With DFT (PBEsol), we obtain for HZO (P21/c) a cell volume per atom of 12.6 A^3/atom.